When Sr2V2O7 (space group C2/m) is calculated with HSE06, the electron band mass is 2.06 m_e. When KAlO2 (space group P6_3/mmc, no. 194) is calculated with r2SCAN, the electron band mass is 0.50 m_e. We ran r2SCAN on a nanosheet of WMoO6 (+1.6% in-plane biaxial strain) and found that its electron band mass is 0.67 m_e. When CsPbBr3 (space group P4/mbm, no. 127) is calculated with BEEF-vdW, the electron band mass is 0.25 m_e.